Simulation summary

CaIrP [Pmc21, no. 26] by PET-OMat-S (machine-learned potential) → E_form -0.94 eV atom⁻¹
CrPt2Sn [Fm-3m, no. 225] by r2SCAN (remark: not the ground state) → E_form -0.35 eV atom⁻¹
Sr3Al [P4/mmm] by TM → E_form -0.02 eV atom⁻¹
AlAs4Ga2In [P-42m, no. 111] by SOGGA11 → E_form -0.31 eV atom⁻¹
Hg3SSe4Zn2 [R3m, no. 160] by MACE-MPA-0 (machine-learned potential) → E_form -0.37 eV atom⁻¹
AsPPb2Rb2 [P3m1, no. 156] by r2SCAN → E_form -0.44 eV atom⁻¹
Al4Co3Ni [P4/mmm, no. 123] by RPA@r2SCAN → E_form -0.52 eV atom⁻¹
Fe5NiSi2 [P-4m2, no. 115] by SevenNet-l3i5 (machine-learned potential) → E_form -0.40 eV atom⁻¹
MoTe8W3 [Cm, no. 8] by r2SCAN+D3(BJ) → E_form -0.16 eV atom⁻¹
BiTi [Pm-3m, no. 221] by PBEsol → E_form -0.03 eV atom⁻¹
ScRh4In3 [R-3m] by vdW-DF3-opt1 → E_form -0.65 eV atom⁻¹
BiFS [P3m1, no. 156] by RPA@r2SCAN → E_form -1.30 eV atom⁻¹